* am-InGaZnO4 with a surface OH concentration of 6.9 per nm², surface In atom (bonded to 4 O, and to Cl of the adsorbate; 1.4 Å below the adsorbate-free surface's top heavy atom) beside intact adsorbed InCl3, adsorbed at an areal density of 0.86/nm²: r2SCAN+rVV10 (remark: one small patch, and a learned potential made the glass; the surface is metastable, as it has a lower form; partly dissociated, with a bond stretched by over 18%; a bond of the surface opens) shortest In–O bond 2.03 Å, largest bonded In–O distance 2.18 Å, In–Cl bond length to the adsorbate 2.50 Å
* hydroxylated cubic bixbyite In2O3(111) (3.4 bridging OH/nm²), surface In atom (bonded to 5 O, and to S of the adsorbate; 1.4 Å below the adsorbate-free surface's top heavy atom; one of 2 alike) beside the adsorbed product of the step OH* + EtSH → SEt* + H2O, adsorbed at an areal density of 0.56/nm²: r2SCAN+rVV10 (remark: the product may have lower forms) shortest In–O bond 2.14 Å, largest bonded In–O distance 2.31 Å, In–S bond length to the adsorbate 2.69 Å